Simulation summary

Q: What does optB88-vdW give for InGaSe3 [P2_1/m] (remark: doubtful: it includes the strain energy of another functional's geometry)?
A: The formation energy is -0.46 eV/atom.

Q: What does rSCAN give for As2SSe2 [C2/m] (remark: doubtful: it includes the strain energy of another functional's geometry)?
A: The formation energy is -0.11 eV/atom.

Task: estimate the DFT-r2SCAN result for CsSnP [R3m].
Answer: formation energy -0.41 eV/atom

Task: estimate the DFT-PBEsol result for AgGa3As2Se2 [P-4m2].
Answer: formation energy -0.35 eV/atom

Task: estimate the SOGGA result for Ra2LaAsO6 [Fm-3m].
Answer: formation energy -2.56 eV/atom

Q: What does DFT-PBEsol give for Zn2GeSiN4 [Pm]?
A: The formation energy is -0.44 eV/atom.

Task: estimate the DFT-r2SCAN result for CaZn3Ga [I4mm].
Answer: formation energy -0.33 eV/atom

Task: estimate the DFT-PBEsol result for TaIr5Al4 [P4/mmm].
Answer: formation energy -0.89 eV/atom

Q: What does DFT-HSE06 give for Pb5Si2C [P3m1]?
A: The formation energy is 0.62 eV/atom.

Q: What does DFT-PBEsol give for PdCu2Sn4 [R-3m]?
A: The formation energy is -0.18 eV/atom.

Q: What does DFT-r2SCAN give for Cu6As2O6SeS [R3]?
A: The formation energy is -0.37 eV/atom.

Task: estimate the r²SCAN+D3(BJ) result for Zn2Cl3Br [Pmm2].
Answer: formation energy -1.35 eV/atom

Q: What does r²SCAN+rVV10 give for YPtAuAg [I-4m2]?
A: The formation energy is -0.68 eV/atom.

Task: estimate the DFT (LDA) result for CdSnBi2 [I-42d].
Answer: formation energy 0.10 eV/atom

Task: estimate the DFT-HSE06 result for BeCd3Te4 [P-43m].
Answer: formation energy -0.54 eV/atom

Q: What does DFT-HSE06 give for ScAgSe2 [R3m]?
A: The formation energy is -1.31 eV/atom.